{"formula": "Au2Cu3InSn6", "sg": "Cm", "case": "neutral vacant Cu site (next to 1 Au, 1 Cu and 6 Sn), 36-atom cell", "xc": "DFT-r2SCAN", "average outward relaxation of the first-neighbor shell around the defect [Å]": -0.047, "largest host-atom relaxation distance [Å]": 0.111}
{"formula": "Ga2SSe2", "sg": "Imm2", "case": "neutral Se-on-S antisite, 45-atom cell", "xc": "DFT-HSE06", "average outward relaxation of the first-neighbor shell around the defect [Å]": 0.040, "largest host-atom relaxation distance [Å]": 0.052}
{"formula": "Pd2AuZn", "sg": "P4/mmm", "case": "neutral Au-on-Zn antisite, 32-atom cell", "xc": "DFT-r2SCAN", "average outward relaxation of the first-neighbor shell around the defect [Å]": 0.097, "largest host-atom relaxation distance [Å]": 0.097}
{"formula": "B5N3P2", "sg": "Imm2", "case": "neutral vacant B site (next to 3 N), 70-atom cell", "xc": "DFT-r2SCAN", "remark": "doubtful: the result may have an error that comes from the set-up or the analysis", "average outward relaxation of the first-neighbor shell around the defect [Å]": 0.254}
{"formula": "Ga2STe2", "sg": "Imm2", "case": "neutral Ga-on-Te antisite, 35-atom cell", "xc": "DFT-r2SCAN", "average outward relaxation of the first-neighbor shell around the defect [Å]": -0.022, "largest host-atom relaxation distance [Å]": 0.195}
{"formula": "Ge8SSe2Te5", "sg": "Pm", "case": "neutral Se-on-Te antisite (site 5 of 5), 32-atom cell", "xc": "DFT-HSE06", "average outward relaxation of the first-neighbor shell around the defect [Å]": -0.063, "largest host-atom relaxation distance [Å]": 0.119}
{"formula": "SnSi2As4", "sg": "P-42m", "case": "neutral As-on-Sn antisite, 28-atom cell", "xc": "DFT-r2SCAN", "average outward relaxation of the first-neighbor shell around the defect [Å]": -0.066, "largest host-atom relaxation distance [Å]": 0.092}
{"formula": "Zr4PtAg", "sg": "P4/mmm", "case": "neutral Ag-on-Zr antisite (14-fold site), 24-atom cell", "xc": "DFT-r2SCAN", "average outward relaxation of the first-neighbor shell around the defect [Å]": -0.024, "largest host-atom relaxation distance [Å]": 0.174}
{"formula": "TaSn2", "sg": "I4/mcm", "case": "neutral Ta-on-Sn antisite, 24-atom cell", "xc": "DFT-r2SCAN", "average outward relaxation of the first-neighbor shell around the defect [Å]": -0.087, "largest host-atom relaxation distance [Å]": 0.254}
{"formula": "K2HfPoO6", "sg": "Fm-3m", "case": "neutral Hf-on-K antisite, 30-atom cell", "xc": "DFT-r2SCAN", "average outward relaxation of the first-neighbor shell around the defect [Å]": -0.324, "largest host-atom relaxation distance [Å]": 0.510}
{"formula": "Zr2VNi3", "sg": "R-3m", "case": "neutral Ni-on-vanadium antisite, 24-atom cell", "xc": "DFT-r2SCAN", "average outward relaxation of the first-neighbor shell around the defect [Å]": 0.032, "largest host-atom relaxation distance [Å]": 0.077}
{"formula": "Fe4Co3Ni", "sg": "R-3m", "case": "neutral vacant Co site (site 2 of 2), 32-atom cell", "xc": "DFT-r2SCAN", "average outward relaxation of the first-neighbor shell around the defect [Å]": -0.084, "largest host-atom relaxation distance [Å]": 0.100}